Calculated properties

Ca3Pd8Bi (space group R3m) by r²SCAN → calculated SOC-corrected band gap 0.00 eV
rhombohedral La3Ni7Au2 (space group R-3m, No. 166) by r²SCAN → calculated SOC-corrected band gap 0.00 eV
orthorhombic W2Rh3Ir3 (space group Amm2, No. 38) by r²SCAN → calculated SOC-corrected band gap 0.00 eV
orthorhombic Hf2AgZn3 (space group Fmmm, No. 69) by r²SCAN → calculated SOC-corrected band gap 0.00 eV